Computed values

At the r2SCAN level, LaCr2Si2 (I4/mmm) (+0.8% uniaxial strain along [110]) shows an average volume per atom of 18.8 Å³ per atom.
According to rSCAN, Mg2SnS4 (Cmc21) (remark: doubtful: it includes the strain energy of another functional's geometry) has an E_form of -1.09 eV/atom.
According to vdW-DF-cx, NaNbS2 (No. 187) has an E_form of -1.47 eV/atom.
According to HSE06, K2Sb2TeSe3 (No. 1) has a calculated energy gap of 1.71 eV.